Calculated properties

In₂AsSb(110) in Pmc2₁, no. 26, 3.9 Å film by PET-OMAD-S+D3(BJ) (machine-learned potential) -> surface formation energy 0.59 J/m2
MnFeCoPd(110) in P4mm, no. 99, 7.7 Å film by DFT-HSE06 -> net magnetization 2.33 μ_B/atom
CdAs₂ in I4₁22, no. 98, Mo_Cd center, 1 in 16 by rev-vdW-DF2 (remark: doubtful: it includes the strain energy of another functional's geometry) -> ΔE_sub 3.21 eV
Pt₅Sn in Cmmm, no. 65, neutral V_Pt center (site 2 of 3), 36-atom cell by r2SCAN+SOC -> mean density of states in a window of roughly ±0.4 eV centred on EF 0.705 states/eV per atom